Calculated properties

When Pd on Al's site in In3AlAs4 (P-43m) (an ordered alloy) is calculated with DD-RSH-CAM, the highest stable charge is 1 e.